Simulation summary

Calculations on tetragonal Sc₃Pd₁₂Zn (#123) with DFT (r2SCAN) yield a bare Drude plasma energy of 4.09 eV, a lowest bare plasma energy over all polarisations of 3.24 eV, a lowest bulk plasmon energy of 9.14 eV, a fraction of incident sunlight absorbed by an opaque specimen of 43 %, a visible light transmittance of a 10 nm film of 13 % and a width of the hyperbolic region of 0.00 eV.

Calculations on hexagonal Zr₂Fe₃Si (#194) with DFT (r2SCAN) yield a bare Drude plasma energy of 2.83 eV, a lowest bare plasma energy over all polarisations of 2.41 eV, a lowest bulk plasmon energy of 18.26 eV, a −ε1/ε2 at 633 nm of 0.01, a fraction of incident sunlight absorbed by an opaque specimen of 41 % and a visible light transmittance of a 10 nm film of 18 %.

Calculations on tetragonal Zr₃Mo₄ (#139) with DFT (r2SCAN) yield a bare Drude plasma energy of 4.81 eV, a lowest bare plasma energy over all polarisations of 3.72 eV, a lowest bulk plasmon energy of 12.27 eV, a fraction of incident sunlight absorbed by an opaque specimen of 36 %, a visible light transmittance of a 10 nm film of 14 % and a width of the hyperbolic region of 0.00 eV.

Calculations on Mg6AuSn (P4/mmm) with DFT (r2SCAN) yield a bare Drude plasma energy of 6.54 eV, a lowest bare plasma energy over all polarisations of 6.43 eV, a lowest bulk plasmon energy of 11.57 eV, a −ε1/ε2 at 633 nm of 0.92, a fraction of incident sunlight absorbed by an opaque specimen of 24 % and a visible light transmittance of a 10 nm film of 17 %.

Calculations on YZnGa5 (P4/mmm) with DFT (r2SCAN) yield a bare Drude plasma energy of 6.53 eV, a lowest bare plasma energy over all polarisations of 6.28 eV, a lowest bulk plasmon energy of 13.94 eV, a −ε1/ε2 at 633 nm of 0.98, a fraction of incident sunlight absorbed by an opaque specimen of 22 % and a visible light transmittance of a 10 nm film of 17 %.

Calculations on LaZn3Ga (I4mm) with DFT (r2SCAN) yield a bare Drude plasma energy of 5.38 eV, a lowest bare plasma energy over all polarisations of 5.30 eV, a lowest bulk plasmon energy of 12.99 eV, a fraction of incident sunlight absorbed by an opaque specimen of 40 %, a visible light transmittance of a 10 nm film of 22 % and a width of the hyperbolic region of 0.00 eV.

With DFT (r2SCAN), we obtain for orthorhombic CuAuAl₂ (#25) a bare Drude plasma energy of 6.38 eV, a lowest bare plasma energy over all polarisations of 5.93 eV, a lowest bulk plasmon energy of 16.47 eV, a −ε1/ε2 at 633 nm of 0.60, a fraction of incident sunlight absorbed by an opaque specimen of 28 % and a visible light transmittance of a 10 nm film of 16 %.

With DFT (r2SCAN), we obtain for trigonal Ta₇Nb₂ (#164) a bare Drude plasma energy of 7.30 eV, a lowest bulk plasmon energy of 21.84 eV, a −ε1/ε2 at 633 nm of 0.48, a fraction of incident sunlight absorbed by an opaque specimen of 31 %, a visible light transmittance of a 10 nm film of 41 % and a width of the hyperbolic region of 0.00 eV.

With DFT (r2SCAN), we obtain for tetragonal TaVCrRu (#99) a bare Drude plasma energy of 3.86 eV, a lowest bare plasma energy over all polarisations of 3.58 eV, a lowest bulk plasmon energy of 11.33 eV, a fraction of incident sunlight absorbed by an opaque specimen of 38 %, a visible light transmittance of a 10 nm film of 14 % and a width of the hyperbolic region of 0.00 eV.

With DFT (r2SCAN), we obtain for orthorhombic NpSi (#62) a bare Drude plasma energy of 2.77 eV, a lowest bare plasma energy over all polarisations of 2.42 eV, a lowest bulk plasmon energy of 14.84 eV, a fraction of incident sunlight absorbed by an opaque specimen of 52 %, a visible light transmittance of a 10 nm film of 28 % and a width of the hyperbolic region of 0.00 eV.

Calculations on hexagonal Sc₂Fe₃Al (#194) with DFT (r2SCAN) yield a bare Drude plasma energy of 1.88 eV, a lowest bare plasma energy over all polarisations of 1.25 eV, a lowest bulk plasmon energy of 15.47 eV, a −ε1/ε2 at 633 nm of 0.13, a fraction of incident sunlight absorbed by an opaque specimen of 41 % and a visible light transmittance of a 10 nm film of 22 %.

Calculations on orthorhombic CaAg₁₀In₂ (#69) with DFT (r2SCAN) yield a bare Drude plasma energy of 5.55 eV, a lowest bare plasma energy over all polarisations of 5.26 eV, a lowest bulk plasmon energy of 7.36 eV, a −ε1/ε2 at 633 nm of 2.0, a fraction of incident sunlight absorbed by an opaque specimen of 19 % and a visible light transmittance of a 10 nm film of 36 %.

With DFT (r2SCAN), we obtain for trigonal Ti₃GeCN (#164) a bare Drude plasma energy of 3.47 eV, a lowest bare plasma energy over all polarisations of 3.00 eV, a lowest bulk plasmon energy of 16.19 eV, a −ε1/ε2 at 633 nm of 0.20, a fraction of incident sunlight absorbed by an opaque specimen of 40 % and a visible light transmittance of a 10 nm film of 26 %.

With DFT (r2SCAN), we obtain for monoclinic Sc₂ZrAu₆ (#12) a bare Drude plasma energy of 2.96 eV, a lowest bare plasma energy over all polarisations of 2.44 eV, a lowest bulk plasmon energy of 11.45 eV, a fraction of incident sunlight absorbed by an opaque specimen of 47 %, a visible light transmittance of a 10 nm film of 29 % and a width of the hyperbolic region of 0.00 eV.

Calculations on trigonal ordered YMg₀.₅Zn₁.₅ (#164) with DFT (r2SCAN) yield a bare Drude plasma energy of 3.21 eV, a lowest bare plasma energy over all polarisations of 3.02 eV, a lowest bulk plasmon energy of 12.90 eV, a fraction of incident sunlight absorbed by an opaque specimen of 41 %, a visible light transmittance of a 10 nm film of 25 % and a width of the hyperbolic region of 0.00 eV.

With DFT (r2SCAN), we obtain for Sc4Hf3ZrN8 (R-3m) a bare Drude plasma energy of 6.52 eV, a lowest bare plasma energy over all polarisations of 6.43 eV, a lowest bulk plasmon energy of 2.48 eV, an energy width of the transparent range above the plasmon of 0.46 eV, a −ε1/ε2 at 633 nm of 6.0 and a fraction of incident sunlight absorbed by an opaque specimen of 26 %.

With DFT (r2SCAN), we obtain for LaMg2Ge (P4/mmm) a bare Drude plasma energy of 4.87 eV, a lowest bulk plasmon energy of 12.76 eV, a −ε1/ε2 at 633 nm of 0.36, a fraction of incident sunlight absorbed by an opaque specimen of 40 %, a visible light transmittance of a 10 nm film of 25 % and a width of the hyperbolic region of 0.00 eV.

With DFT (r2SCAN), we obtain for tetragonal Ti₃FeNi₂ (#123) a bare Drude plasma energy of 4.73 eV, a lowest bare plasma energy over all polarisations of 3.80 eV, a lowest bulk plasmon energy of 15.46 eV, a fraction of incident sunlight absorbed by an opaque specimen of 44 %, a visible light transmittance of a 10 nm film of 25 % and a width of the hyperbolic region of 0.00 eV.

Calculations on tetragonal La₂PtCu₃Ga₄ (#115) with DFT (r2SCAN) yield a bare Drude plasma energy of 4.38 eV, a lowest bare plasma energy over all polarisations of 3.28 eV, a lowest bulk plasmon energy of 13.40 eV, a −ε1/ε2 at 633 nm of 0.46, a fraction of incident sunlight absorbed by an opaque specimen of 36 % and a visible light transmittance of a 10 nm film of 32 %.

Calculations on orthorhombic Y₃Cu₈Zn₃ (#71) with DFT (r2SCAN) yield a bare Drude plasma energy of 4.24 eV, a lowest bare plasma energy over all polarisations of 3.84 eV, a lowest bulk plasmon energy of 12.83 eV, a −ε1/ε2 at 633 nm of 0.90, a fraction of incident sunlight absorbed by an opaque specimen of 30 % and a visible light transmittance of a 10 nm film of 31 %.

With DFT (r2SCAN), we obtain for orthorhombic PrZn₂ (#74) a bare Drude plasma energy of 3.84 eV, a lowest bare plasma energy over all polarisations of 3.71 eV, a lowest bulk plasmon energy of 12.53 eV, a −ε1/ε2 at 633 nm of 0.27, a fraction of incident sunlight absorbed by an opaque specimen of 40 % and a visible light transmittance of a 10 nm film of 30 %.

Calculations on tetragonal Ca₂IrAg (#123) with DFT (r2SCAN) yield a bare Drude plasma energy of 4.54 eV, a lowest bulk plasmon energy of 11.08 eV, a −ε1/ε2 at 633 nm of 1.2, a fraction of incident sunlight absorbed by an opaque specimen of 32 %, a visible light transmittance of a 10 nm film of 39 % and a width of the hyperbolic region of 0.00 eV.

With r2SCAN+rVV10, we obtain for orthorhombic LaGeSb (#63) a bare Drude plasma energy of 4.47 eV, a lowest bare plasma energy over all polarisations of 1.47 eV, a lowest bulk plasmon energy of 14.35 eV, a fraction of incident sunlight absorbed by an opaque specimen of 45 %, a visible light transmittance of a 10 nm film of 33 % and a width of the hyperbolic region of 0.52 eV.

With DFT (r2SCAN), we obtain for monoclinic Sr₂PtGe₂ (#12) a bare Drude plasma energy of 2.61 eV, a lowest bare plasma energy over all polarisations of 1.05 eV, a lowest bulk plasmon energy of 12.59 eV, a fraction of incident sunlight absorbed by an opaque specimen of 52 %, a visible light transmittance of a 10 nm film of 36 % and a width of the hyperbolic region of 0.35 eV.

Calculations on monoclinic LiAu₂Zn₂ (#12) with DFT (r2SCAN) yield a bare Drude plasma energy of 7.73 eV, a lowest bare plasma energy over all polarisations of 7.21 eV, a lowest bulk plasmon energy of 9.52 eV, a −ε1/ε2 at 633 nm of 1.2, a fraction of incident sunlight absorbed by an opaque specimen of 23 % and a visible light transmittance of a 10 nm film of 27 %.

Calculations on hexagonal Y₃Pt₂Zn₃ (#189) with DFT (r2SCAN) yield a bare Drude plasma energy of 3.80 eV, a lowest bare plasma energy over all polarisations of 3.16 eV, a lowest bulk plasmon energy of 13.32 eV, a −ε1/ε2 at 633 nm of 0.52, a fraction of incident sunlight absorbed by an opaque specimen of 35 % and a visible light transmittance of a 10 nm film of 30 %.

Calculations on TiPd4Zn2Ga (P4/mmm) with DFT (r2SCAN) yield a bare Drude plasma energy of 4.95 eV, a lowest bare plasma energy over all polarisations of 3.56 eV, a lowest bulk plasmon energy of 12.50 eV, a fraction of incident sunlight absorbed by an opaque specimen of 43 %, a visible light transmittance of a 10 nm film of 21 % and a width of the hyperbolic region of 0.00 eV.

With DFT (r2SCAN), we obtain for hexagonal SrMg₃Cu₂ (#191) a bare Drude plasma energy of 4.95 eV, a lowest bare plasma energy over all polarisations of 4.07 eV, a lowest bulk plasmon energy of 10.48 eV, a −ε1/ε2 at 633 nm of 1.6, a fraction of incident sunlight absorbed by an opaque specimen of 20 % and a visible light transmittance of a 10 nm film of 39 %.

Calculations on PtCu2Al6 (Immm) with DFT (r2SCAN) yield a bare Drude plasma energy of 7.41 eV, a lowest bare plasma energy over all polarisations of 7.20 eV, a lowest bulk plasmon energy of 2.33 eV, an energy width of the transparent range above the plasmon of 0.00 eV, a −ε1/ε2 at 633 nm of 2.3 and a fraction of incident sunlight absorbed by an opaque specimen of 26 %.

Calculations on monoclinic Y₆GeSb₃Se₂ (#12) with r2SCAN+rVV10 yield a bare Drude plasma energy of 3.08 eV, a lowest bare plasma energy over all polarisations of 3.03 eV, a lowest bulk plasmon energy of 0.82 eV, an energy width of the transparent range above the plasmon of 0.17 eV, a fraction of incident sunlight absorbed by an opaque specimen of 62 % and a visible light transmittance of a 10 nm film of 40 %.

With DFT (r2SCAN), we obtain for hexagonal PdAg (#187) a bare Drude plasma energy of 6.41 eV, a lowest bare plasma energy over all polarisations of 6.02 eV, a lowest bulk plasmon energy of 6.98 eV, a −ε1/ε2 at 633 nm of 0.38, a fraction of incident sunlight absorbed by an opaque specimen of 36 % and a visible light transmittance of a 10 nm film of 30 %.

Calculations on Cu5Au2 (C2/m) with DFT (r2SCAN) yield a bare Drude plasma energy of 8.19 eV, a lowest bare plasma energy over all polarisations of 8.02 eV, a −ε1/ε2 at 633 nm of 1.1, a fraction of incident sunlight absorbed by an opaque specimen of 22 %, a visible light transmittance of a 10 nm film of 39 % and a width of the hyperbolic region of 0.00 eV.